Formula  Case  Method  Remark  Result
Pt adsorbed on free-standing single-layer GaSe  -  HSE06  the same atoms are lower as another defect; not checked against measurements  binding energy of the free neutral atom to the sheet (positive if bound) 3.22 eV
initially bare HfN(100), after adsorbing 9.8 F per nm²  reaction 1/2 F2(g) → F(surface), 0.81 nm² cell  RPBE//r2SCAN+rVV10  not checked against measurements; a rebuilt layer, which a real surface needn't reach; r2SCAN+rVV10's magnetism here may be an artefact  mean reaction energy (from zero up to this coverage) -4.69 eV; mean reaction energy (from 7.4 per nm² up to this coverage) -4.51 eV